DFT results

Crystal	System	Method	Remark	Quadrupole coupling C_Q of ²H [MHz]	Field-gradient asymmetry η
InGaZnO₄ (amorphous, quench rate = 270 K/ps)	H atom (of a hydroxyl; nearest O at 0.971 and 2.51 Å; its O has Ga at 1.90 Å (which has 4 O), In at 2.30 Å (6 O)) at interstitial H (charge -1; as a hydroxyl; nearest metals Ga at 2.4 Å, In at 2.6 Å, In at 2.6 Å, Zn at 3.0 Å and Ga at 3.2 Å)	r2SCAN	such values missed their lab check, which had only other elements; a learned potential made the glass; it may ionize in a larger cell; metals trap two of the electrons, and in HSE06 such forms are almost never as stable as charge +1; includes a lasting rearrangement of the glass	0.283	0.04